Calculated properties

| compound | symmetry | case | method | result |
|---|---|---|---|---|
| gallium phosphide | #166 | neutral P vacancy, 28-atom supercell | r2SCAN meta-GGA | mean outward relaxation of the nearest neighbours around the defect -0.158 angstrom; max. displacement of host atoms 0.334 angstrom |
| Au2Cu3In | P-62m | (10-10) surface, 17.0 Å film | DFT (PBEsol) | vacuum work function 4.86 eV |
| zinc molybdate | #13 | Br-on-O substitution (2-fold site), 1 out of 16 | PBEsol+DMFT | maximum dynamically screened moment of a d shell in the paramagnetic state 0.880 μB; largest instantaneous d-electron local moment 1.666 μB |
| Ga3AlSeTe5 | Cm | Bi substituting for Te (site 2 of 5), 1 in 15 | r2SCAN+D4 | substitutional energy 1.25 eV |
| BeHg₃Te₄ | #215 | - | TASK | computed largest energy gap near the Fermi level 0.761 eV; computed highest occupied to lowest unoccupied eigenvalue gap 0.761 eV |
| BeHg₃S₄(100) surface | #121 | 5.6 Å slab | DFT (PBEsol) | ionisation energy 6.06 eV |
| CaCu₂P₂(100) surface | #129 | 4.0 Å slab | MACE-MPA-0 (machine-learned potential) | specific surface energy 0.76 J/m^2 |
| CaAlF₆ | #225 | neutral Ca-on-Al antisite, 32-atom cell, chemical potentials of the pure elements | DFT (PBEsol) | defect formation enthalpy ΔHf 6.61 eV |